amorphous Na2Si2O5, reaction Na-O + H2O → Na-OH + H-O of one molecule with one Na-O bond, at one 2.2 Å bond picked as typical, with the attacked Na bonded to 6 O, and the leaving O to 1 Si and 3 Na at angles of 93°, 103° and 124° to the bond, in the product by r2SCAN+rVV10 (remark: a learned potential made the glass; other bonds change too; the attacked bond doesn't fully break) => net charge on the attacked Na by Bader partitioning 0.88 e, Bader charge of the leaving oxygen -1.49 e, QTAIM charge of the molecule's O atom -1.42 e, Bader charge on the transferred H atom 0.65 e